Simulation summary

- NbTiMo₂ [Imm2, No. 44]: HSE12s density of states within about 0.2 eV of the Fermi level 0.650 states/eV per atom, mean Fermi velocity 4.830 10⁵ m/s
- Sr6PtAg [Amm2]: DFT (LDA) density of states within about 0.2 eV of the Fermi level 0.712 states/eV per atom
- Cu₂AuIn₂ [P3m1, No. 156]: SG4 density of states within about 0.2 eV of the Fermi level 0.258 states/eV per atom
- W2N [P63/mmc]: DFT-HSE06 density of states within about 0.2 eV of the Fermi level 0.389 states/eV per atom